Simulation summary

Task: estimate the harmonic transition-state theory on r2SCAN+rVV10//rev-vdW-DF2 result for the reaction RuCl2* → RuCl* + Cl* on Al/Ru-terminated RuAl(110) (remark: the same calculation in rev-vdW-DF2 missed its lab check on barriers; the barrier may be too low, as DFT didn't follow the whole path; the slab's lower magnetic state isn't used).
Answer: log10 of the forward rate constant in s⁻¹ (200 °C) 8.4, log10 of the forward rate constant in s⁻¹ (300 °C) 9.1, log10 of the forward rate constant in s⁻¹ (400 °C) 9.6 and log10 of the backward rate constant in s⁻¹ (300 °C, per site at unit coverages) 6.7

Q: What does r2SCAN meta-GGA give for a Ga atom (bonded to 4 O; 3.60 Å from the defect) at an O vacancy (charge +2; the missing O was bonded to 3 Ga; nearest metals Ga at 1.9 Å, Ga at 2.2 Å, Ga at 2.9 Å, Ga at 3.0 Å and Ga at 3.2 Å) in non-crystalline Ga2O3 (remark: such values missed their lab check; a learned potential made the glass; includes a lasting rearrangement of the glass)?
A: The quadrupole coupling C_Q of ⁷¹Ga is 11.4 MHz and the field-gradient asymmetry η is 0.63.

Task: estimate the r2SCAN meta-GGA result for beryllium grain-boundary diffusion along the CSL Σ5 (210)[001] symmetric tilt boundary in face-centred cubic rhodium (remark: this method missed its lab check).
Answer: segregation energy from its most stable site in bulk Rh (negative if bound) -1.17 eV

Q: What does HISS give for a C vacancy near the interface of Al2O3 on 4H-SiC(0001) (1.4 Å into the 4H-SiC from interface 1, the Si face, (0001), of 4H-SiC against Al2O3, at a site bonded to 4 Si) (remark: one site in one model; the defect moves or rebonds away from this site; not converged with the cell's size; the same calculation in HSE06 missed its lab check)?
A: The effective correlation energy U (charge +3) is -0.02 eV and the effective correlation energy U (charge +2) is 1.89 eV.

Q: What does LAK on r2SCAN geometries give for a Ga atom (bonded to 4 O; 3.78 Å from the defect) at interstitial H (charge -1; as a hydroxyl; nearest metals Ga at 2.4 Å, Ga at 2.5 Å, Ga at 2.5 Å, Ga at 2.7 Å and Ga at 2.8 Å) in non-crystalline In-Ga oxide of metal composition In:Ga = 1:5 (remark: such values missed their lab check; a learned potential made the glass; metals trap two of the electrons, and in HSE06 such forms are almost never as stable as charge +1)?
A: The quadrupole coupling C_Q of ⁷¹Ga is 25.7 MHz.

Q: What does HISS give for a complex of In-site Hf and a Ga vacancy in InGaZnO4 (P2/m, monoclinic) (cations ordered, In site, first shell of 6 O with mean distance 2.19 Å, m_tot = 2 μB at q = 0 and 1 μB at q = -1) (remark: one charge is never the lowest (negative U); such values missed their lab check)?
A: The relaxation energy (charge 0, from the geometry of charge -1) is 1.19 eV, the Huang Rhys factor (charge 0, from the geometry of charge -1) is 41, the effective phonon energy (charge 0, along the 0/-1 configuration coordinate) is 25 meV, the relaxation energy (charge -1, from the geometry of charge 0) is 1.43 eV, the Huang Rhys factor (charge -1, from the geometry of charge 0) is 44 and the effective phonon energy (charge -1, along the 0/-1 configuration coordinate) is 29 meV.

Task: estimate the r2SCAN on r2SCAN+rVV10 geometries result for a C atom (in C2H6Al; bonded to 3 H and Al; C-Al 1.95 Å) of the adsorbed product of the step AlMe3 → AlMe2* + Me* on pristine (110) facet of rutile-type TiO2 (surface concentration Γ = 0.87 nm⁻²) (remark: the product may have lower forms).
Answer: Bader charge of C (ground state) -0.67 e, Bader charge of C (with the core hole, counting its charge) -1.35 e and adsorbate's gain of Bader electrons with the core hole (which overstates the charge transfer) 0.17

Q: What does r2SCAN molecular dynamics give for the recoil ejection of SiF2 from the surface of amorphous SiO2 bearing OH, reconstructed and then loaded with 2.8 HF per square nanometre (outward momentum normal to the surface imparted to the entire SiF2 moiety, attached via 2 Si–O bonds with its Si lying 3.09 Å beneath the topmost atom, 1.45 nm² simulation cell, 0 K) (remark: not checked against measurements; a learned potential made the glass)?
A: The outward kinetic energy left to the SiF2O once it has escaped (estimated after a recoil of 20.83 eV) is 0.05 eV, the outward kinetic energy left to the SiF2O once it has escaped (estimated after a recoil of 21.98 eV) is 1.09 eV and the outward kinetic energy left to the SiF2O once it has escaped (estimated after a recoil of 23.19 eV) is 2.52 eV.

Q: What does LAK on r2SCAN geometries give for Si3Ge (P-4m2) with Bi on 1.04% of the Si sites (3.8×10²⁰ cm⁻³) (ordered alloy, periodic array of neutral dopants, site beside 2 Si and 2 Ge, at the undoped r2SCAN lattice, site symmetry mm2, no spin-orbit coupling) (remark: the same calculation in HSE06 missed its lab check; another form is close in energy, and other methods may prefer it)?
A: The optical effective mass (undoped host with as many electrons in rigid bands) is 0.440 m_e and the unscreened plasma energy (undoped host with as many electrons in rigid bands) is 1.09 eV.

Task: estimate the r2SCAN+rVV10 on rev-vdW-DF2 geometries result for an ordered monolayer of the thiol C6HF5S (R-SH → RS* + ½ H2, R = pentafluorophenyl) on bare Ag(111) surface (molecular coverage 2.78 nm⁻², 1 per periodic cell) (remark: this kind of calculation missed its lab check; without the metal adatoms that real thiolates bind; such changes were mostly too negative).
Answer: change in work function on coating 0.76 eV

Q: What does ωB97M-V/SMD//B3LYP-D4 with no outer waters give for aqueous [Pt(C2H4NO2)(OH)(H2O)] (square planar, singlet, ligand bound by 1 amine N and 1 carboxyl O; ligand, in any protonation state: glycinate)?
A: The intrinsic atomic orbital charge on Pt is 0.82 e, the intrinsic atomic orbital charge on the glycinate ligand is -0.40 e, the intrinsic atomic orbital charge on the hydroxide ligand is -0.61 e, the intrinsic atomic orbital charge on the water ligand is 0.19 e and the intrinsic atomic orbital charge on the most positive H is 0.447 e.

Task: estimate the r2SCAN meta-GGA result for Mo on Pt's site in PtAl2 (Fm-3m).
Answer: Bader charge of Mo -3.34 e, magnetic moment of Mo 0 μB, relaxation volume 4.2 Å³ and shortest Mo-Al distance 2.58 Å

Q: What does ωB97M-V/SMD//B3LYP-D4 with 12 explicit outer waters give for the aqueous species Cu(C5HF6O2)(H2O)4⁺ (octahedral, doublet, ligand bound by 2 carbonyl O; ligand, in any protonation state: hexafluoroacetylacetonate)?
A: The total intrinsic atomic orbital charge on the outer waters is 0.43 e.

Q: What does r2SCAN meta-GGA give for an extra Hf atom in amorphous Cu50Ta50 (relaxed from the largest voids, mean over sites) (remark: this method missed its lab check; a learned potential made the glass; some hops end in hardly any well; single hops understate the barrier to diffusion)?
A: The barrier of the easiest single hop is 1.48 eV.

Q: What does CCSD(T)//ωB97X-D3(BJ) give for the gas-phase dissociation InCl2(NMe3) → InCl(NMe3) + Cl (remark: not checked against measurements)?
A: The bond dissociation energy at 0 K is 2.36 eV.

Q: What does HSE06-D3(BJ)//r2SCAN+rVV10 give for the reaction Zr* + 4 F* + CH3CN(g) → Zr vacancy + ZrF4(CH3CN)(g) at a top Zr atom (originally bonded to 6 F; already out on the surface, 6.4 Å from its lattice site) on fluorinated (-111) surface of monoclinic ZrO2 with 18.0 F atoms per nm² (surface: rebuilt, cell area: 1.33 nm²) (remark: not checked against measurements; the surface has many rebuilt forms, and lower ones may exist; the surface is metastable, as it has a lower form)?
A: The overall reaction energy per atom removed is 1.71 eV.